Simulation summary

CuPF6 (Fm-3m) by DFT (r2SCAN) => electron band mass 0.58 m_e
Ag2InSnS4 (Pmn21) by r2SCAN+rVV10 => ωp 2.60 eV, √⟨v_F²⟩ 5.81 ×10⁵ m/s, λ × ρ0 42.3 ×10⁻¹⁶ Ω m², lowest Drude plasma frequency 0.62 eV, largest intraband plasma frequency 4.39 eV, ρλ along the most favorable axis 14.9 ×10⁻¹⁶ Ω m²
Fe6SiB2 (Immm) by DFT (r2SCAN) => ωp 3.39 eV, √⟨v_F²⟩ 2.67 ×10⁵ m/s, λ × ρ0 14.2 ×10⁻¹⁶ Ω m², lowest Drude plasma frequency 3.12 eV, largest intraband plasma frequency 3.75 eV, ρλ along the most favorable axis 12.1 ×10⁻¹⁶ Ω m²
TlPbBr2Cl (Cmcm) by r2SCAN+rVV10 => m*h,a 0.75 m_e, hole mass parallel to the c-axis 0.91 m_e, hole eff. mass (b direction) 1.0 m_e
RbHgAsCl6 (P312) by r2SCAN+rVV10 => first-neighbor distance r(As–Cl) 2.51 angstrom, first-neighbor distance r(Hg–Cl) 2.67 angstrom, first-neighbor distance r(Rb–Cl) 3.23 angstrom
C13H5F5O2 (P21) by r2SCAN+rVV10 => modulus of elasticity in shear 6.0 GPa, Young modulus 15.6 GPa, Poisson's ratio 0.30, crystal density 1.83 g/cc, K 12.8 GPa, universal elastic anisotropy index 1.9
RbRuF6 (R-3m) by DFT (r2SCAN) => bandgap pressure coefficient αP -11.8 meV/GPa, calculated derivative of the band gap with respect to ln V 0.23 eV, calculated aV (lowest direct gap) 0.23 eV, volume scaling exponent of the magnetic moment 0.02, K 19.2 GPa
Cu2ZrSe3 (P21/m) by r2SCAN+rVV10 => second-order elastic constant C44 26.2 GPa, second-order elastic constant C55 17.7 GPa, second-order elastic constant C66 14.6 GPa, second-order elastic constant C15 5.4 GPa, second-order elastic constant C25 8.9 GPa, second-order elastic constant C35 20.1 GPa
Sc3Ni2Ga (P4/mmm) by DFT (r2SCAN) => ωp 4.98 eV, √⟨v_F²⟩ 5.12 ×10⁵ m/s, λ × ρ0 10.5 ×10⁻¹⁶ Ω m², lowest Drude plasma frequency 4.09 eV, largest intraband plasma frequency 5.37 eV, ρλ along the most favorable axis 9.27 ×10⁻¹⁶ Ω m²
Sr2GeP2 (P21/c) by r2SCAN+rVV10 => average Bader charge of Sr 1.43 e, average Bader charge of Ge 0.02 e, average Bader charge of P -1.43 e
IrZnIn2 (P63/mmc) by DFT (r2SCAN) => occupation n_5d per Ir atom 8.3, occupied Ir 5d band center relative to the Fermi level -2.79 eV, occupation n_3d per Zn atom 10, occupied Zn 3d band center relative to the Fermi level -7.54 eV, occupation n_5s per In atom 1.0, occupied In 5s band center relative to the Fermi level -6.90 eV
WFe14Al (P4/mmm) by DFT (r2SCAN) => magnetic moment 2.13 μB per atom
ScMgPdGa (F-43m) by DFT (r2SCAN) => density of states at the Fermi level 0.51 per eV per atom
BaPtSbO6 (P312) by hybrid DFT (HSE06) => maximum absolute local magnetic moment on Pt (atomic-sphere integration) 0.34 μB, maximum absolute local magnetic moment on O (atomic-sphere integration) 0.20 μB
Ba2YSnO6 (Fm-3m) by DFT (r2SCAN) => occupation n_5p per Sn atom 0.9, occupied Sn 5p band center relative to the Fermi level -3.13 eV, occupation n_2p per O atom 5.1, occupied O 2p band center relative to the Fermi level -1.40 eV
Mn2Co2Ir2GaSi (P-4m2) by DFT (r2SCAN) => second-order elastic constant C11 376 GPa, second-order elastic constant C12 109 GPa, second-order elastic constant C13 184 GPa, second-order elastic constant C33 291 GPa, second-order elastic constant C44 133 GPa, second-order elastic constant C66 58.3 GPa
Zn4As2P (Fd-3m) by DFT (r2SCAN) => interband imaginary permittivity ε″ at 0.5 eV 1.2, interband imaginary permittivity ε″ at 0.75 eV 7.8, interband imaginary permittivity ε″ at 1 eV 20, interband imaginary permittivity ε″ at 1.25 eV 20, interband imaginary permittivity ε″ at 1.5 eV 10, interband imaginary permittivity ε″ at 2 eV 5.4
CuPdZr2F11 (C2/m) by DFT (r2SCAN) => copper site moment 0.24 μB, palladium site moment 1.31 μB
Fe3Ge2 (P-6m2) by DFT (r2SCAN) => CIELAB lightness L* 79, CIE a* 0.00, b* 6, C* 6
CaIr2GaP (P4/nmm) by DFT (r2SCAN) => CIELAB lightness L* 75, CIE a* 5, b* -2, C* 5
ZrPdCu2 (Pmmn) by DFT (r2SCAN) => density of states at the Fermi level 0.46 per eV per atom
ordered Ga0.375Al0.625 (Cmmm) by DFT (r2SCAN) => PDOS(EF) of gallium 4s orbitals per eV per atom of Ga 0.12, PDOS(EF) of gallium 4p orbitals per eV per atom of Ga 0.22, PDOS(EF) of aluminum 3p orbitals per eV per atom of Al 0.22
InF3 (Im-3) by DFT (r2SCAN) => occupation n_5s per In atom 0.4, occupied In 5s band centre relative to the VBM -3.92 eV, occupation n_5p per In atom 0.5, occupied In 5p band centre relative to the VBM -2.01 eV, occupation n_2p per F atom 5.6, occupied F 2p band centre relative to the VBM -0.96 eV
Sr4As2O (I4/mmm) by r2SCAN+rVV10 => electric field gradient Vzz at As -5.15 ×10²¹ V/m², quadrupole asymmetry parameter for arsenic 0.00, magnitude of the As quadrupole coupling constant 38.7 MHz, frequency of the uppermost As NQR line 19.4 MHz, electric field gradient Vzz at O 4.65 ×10²¹ V/m², quadrupole asymmetry parameter for oxygen 0.00
Ba3Au3P2 (Cmcm) by r2SCAN+rVV10 => bandwidth of hyperbolic dispersion 0.18 eV, mean ε2 over 800–2500 nm (interband only, no Drude term) 7.3
Li2NpSbTe4 (P2/m) by r2SCAN+rVV10 shifted to the HSE06 gap => zero-frequency electronic refractive index 3.43, electronic dielectric constant 11.8, refractive index at 589 nm 4.22, long-wavelength birefringence 0.318, birefringence value (Δn) at λ = 589 nm 0.434, photon energy at which the direct absorption coefficient reaches 1 μm⁻¹ 1.56 eV
AuInGeSe3 (Cmcm) by DFT (r2SCAN) => first-neighbor distance r(Au–Se) 2.46 angstrom, first-neighbor distance r(Ge–Se) 2.64 angstrom, first-neighbor distance r(In–Se) 2.74 angstrom
C2H5CuO4P (P21/c) by r2SCAN+rVV10 => mean Cu spin moment together with the spin it induces in its surroundings 1 μB
LiAcNH (P4/nmm) by r2SCAN shifted to the HSE06 gap => calculated absorption threshold measured from the band-gap energy 0.56 eV, photon energy at which the direct absorption coefficient reaches 10 μm⁻¹ 3.28 eV, 589 nm absorption coefficient due to k-conserving transitions 2.4 per μm, ideal solar cell efficiency for a 0.5 μm thick absorber with direct absorption only 15.3 %
V3Mo2Ru (Cmmm) by DFT (r2SCAN) => first-neighbor distance r(V–Ru) 2.61 angstrom, first-neighbor distance r(V–Mo) 2.62 angstrom
Ba2TaO4 (I4/mmm) by r2SCAN+rVV10 => magnitude of the Ta quadrupole coupling constant 1154 MHz, frequency of the uppermost Ta NQR line 247 MHz
CsNdS4 (P4/nbm) by r2SCAN+rVV10 => splitting of the top two valence bands 0.70 eV